Task: estimate the r²SCAN+rVV10 result for SnPt2O6 in C2/m, #12.
Answer: depth of the monolayer valence band maximum below the vacuum level 7.35 eV, monolayer electron affinity 5.18 eV, layer thickness d (between outermost atomic centres) 1.98 Å, center-to-center distance between adjacent layers in the bulk 4.21 Å and d_min (interlayer, atom to atom) 2.86 Å

Task: estimate the r²SCAN+rVV10 result for AuCuBr4 in C2/c, #15.
Answer: depth of the monolayer valence band maximum below the vacuum level 6.17 eV, monolayer electron affinity 5.78 eV, layer thickness d (between outermost atomic centres) 3.10 Å, center-to-center distance between adjacent layers in the bulk 6.09 Å and d_min (interlayer, atom to atom) 3.60 Å

Q: What does r²SCAN+rVV10 give for Sn2ZnF6 in C2/m, #12?
A: The depth of the monolayer valence band maximum below the vacuum level is 6.82 eV, the monolayer electron affinity is 2.82 eV, the layer thickness d (between outermost atomic centres) is 2.30 Å, the center-to-center distance between adjacent layers in the bulk is 4.48 Å and the d_min (interlayer, atom to atom) is 2.89 Å.

Q: What does r²SCAN+rVV10 give for PbSbS2Cl in P21/m?
A: The depth of the monolayer valence band maximum below the vacuum level is 5.31 eV, the monolayer electron affinity is 3.70 eV, the layer thickness d (between outermost atomic centres) is 6.53 Å, the center-to-center distance between adjacent layers in the bulk is 8.62 Å and the d_min (interlayer, atom to atom) is 3.22 Å.

Q: What does r²SCAN+rVV10 give for CdICl in P21/m, #11?
A: The depth of the monolayer valence band maximum below the vacuum level is 6.72 eV, the monolayer electron affinity is 3.33 eV, the layer thickness d (between outermost atomic centres) is 3.61 Å, the center-to-center distance between adjacent layers in the bulk is 6.72 Å and the d_min (interlayer, atom to atom) is 3.93 Å.

Q: What does r²SCAN+rVV10 give for ScIBr in P21/m, #11?
A: The depth of the monolayer valence band maximum below the vacuum level is 4.09 eV, the monolayer electron affinity is 3.65 eV, the layer thickness d (between outermost atomic centres) is 4.18 Å, the center-to-center distance between adjacent layers in the bulk is 7.28 Å and the d_min (interlayer, atom to atom) is 4.01 Å.

Q: What does r²SCAN+rVV10 give for LaCuPI in R-3m?
A: The depth of the monolayer valence band maximum below the vacuum level is 5.02 eV, the monolayer electron affinity is 3.96 eV, the layer thickness d (between outermost atomic centres) is 10.63 Å, the monolayer strain on release from the crystal is 0.0 %, the center-to-center distance between adjacent layers in the bulk is 14.09 Å and the d_min (interlayer, atom to atom) is 4.21 Å.

Task: estimate the r²SCAN+rVV10 result for AlTe in P-3m1, #164.
Answer: depth of the monolayer valence band maximum below the vacuum level 5.54 eV, monolayer electron affinity 3.16 eV, layer thickness d (between outermost atomic centres) 5.06 Å, monolayer strain on release from the crystal -0.2 %, center-to-center distance between adjacent layers in the bulk 8.63 Å and d_min (interlayer, atom to atom) 4.29 Å

Task: estimate the r²SCAN+rVV10 result for TaSe2 in Fmm2, #42.
Answer: depth of the monolayer valence band maximum below the vacuum level 5.69 eV, monolayer electron affinity 5.38 eV, layer thickness d (between outermost atomic centres) 3.35 Å, center-to-center distance between adjacent layers in the bulk 6.58 Å and d_min (interlayer, atom to atom) 3.67 Å

Q: What does r²SCAN+rVV10 give for SnTl2As2O6 in P-3m1, #164?
A: The depth of the monolayer valence band maximum below the vacuum level is 5.58 eV, the monolayer electron affinity is 1.96 eV, the layer thickness d (between outermost atomic centres) is 5.07 Å, the monolayer strain on release from the crystal is -0.3 %, the center-to-center distance between adjacent layers in the bulk is 6.80 Å and the d_min (interlayer, atom to atom) is 3.33 Å.

Q: What does r²SCAN+U+rVV10 give for MnPb2I6 in P-31m, #162?
A: The depth of the monolayer valence band maximum below the vacuum level is 6.44 eV, the monolayer electron affinity is 3.40 eV, the single-layer total magnetization is 5 μB per formula unit, the layer thickness d (between outermost atomic centres) is 3.55 Å, the monolayer strain on release from the crystal is 0.0 % and the center-to-center distance between adjacent layers in the bulk is 6.98 Å.

Q: What does r²SCAN+rVV10 give for Pt3NiO8 in R-3m, #166?
A: The depth of the monolayer valence band maximum below the vacuum level is 7.58 eV, the monolayer electron affinity is 6.44 eV, the layer thickness d (between outermost atomic centres) is 1.98 Å, the monolayer strain on release from the crystal is -0.3 %, the center-to-center distance between adjacent layers in the bulk is 4.26 Å and the d_min (interlayer, atom to atom) is 2.88 Å.

Q: What does r²SCAN+rVV10 give for Tl2Na2OBr2 in I4/mmm, #139?
A: The depth of the monolayer valence band maximum below the vacuum level is 5.63 eV, the monolayer electron affinity is 2.65 eV, the layer thickness d (between outermost atomic centres) is 4.81 Å, the monolayer strain on release from the crystal is 0.2 %, the center-to-center distance between adjacent layers in the bulk is 8.25 Å and the d_min (interlayer, atom to atom) is 3.89 Å.

Q: What does r²SCAN+rVV10 give for Sn2Cu2Ca3P4 in P-3m1, #164?
A: The depth of the monolayer valence band maximum below the vacuum level is 3.74 eV, the monolayer electron affinity is 3.60 eV, the layer thickness d (between outermost atomic centres) is 14.27 Å, the monolayer strain on release from the crystal is -0.2 %, the center-to-center distance between adjacent layers in the bulk is 17.30 Å and the d_min (interlayer, atom to atom) is 3.82 Å.

Task: estimate the r²SCAN+rVV10 result for CuSbS2 in Pnma, #62.
Answer: depth of the monolayer valence band maximum below the vacuum level 4.96 eV, monolayer electron affinity 3.84 eV, layer thickness d (between outermost atomic centres) 5.43 Å, center-to-center distance between adjacent layers in the bulk 7.44 Å and d_min (interlayer, atom to atom) 3.18 Å

Task: estimate the r²SCAN+rVV10 result for VTa2Se6 in C2/m, #12.
Answer: depth of the monolayer valence band maximum below the vacuum level 5.32 eV, monolayer electron affinity 5.21 eV, layer thickness d (between outermost atomic centres) 3.32 Å, center-to-center distance between adjacent layers in the bulk 6.36 Å and d_min (interlayer, atom to atom) 3.75 Å

Task: estimate the r²SCAN+rVV10 result for Bi2O2Se in C2/c, #15.
Answer: depth of the monolayer valence band maximum below the vacuum level 4.62 eV, monolayer electron affinity 2.58 eV, layer thickness d (between outermost atomic centres) 2.15 Å, center-to-center distance between adjacent layers in the bulk 4.16 Å and d_min (interlayer, atom to atom) 2.77 Å

Q: What does r²SCAN+rVV10 give for AsTe2 in C2/m?
A: The depth of the monolayer valence band maximum below the vacuum level is 4.75 eV, the monolayer electron affinity is 4.14 eV, the layer thickness d (between outermost atomic centres) is 3.38 Å, the center-to-center distance between adjacent layers in the bulk is 5.02 Å and the d_min (interlayer, atom to atom) is 3.18 Å.

Q: What does r²SCAN+U+rVV10 give for CrYI6 in C2, #5?
A: The depth of the monolayer valence band maximum below the vacuum level is 6.49 eV, the monolayer electron affinity is 4.98 eV, the single-layer total magnetization is 3 μB per formula unit, the layer thickness d (between outermost atomic centres) is 3.31 Å, the center-to-center distance between adjacent layers in the bulk is 6.81 Å and the d_min (interlayer, atom to atom) is 4.13 Å.

Q: What does r²SCAN+rVV10 give for SnGd2I2 in P-3m1, #164?
A: The depth of the monolayer valence band maximum below the vacuum level is 4.37 eV, the monolayer electron affinity is 4.15 eV, the layer thickness d (between outermost atomic centres) is 7.32 Å, the monolayer strain on release from the crystal is 0.0 %, the center-to-center distance between adjacent layers in the bulk is 10.73 Å and the d_min (interlayer, atom to atom) is 4.27 Å.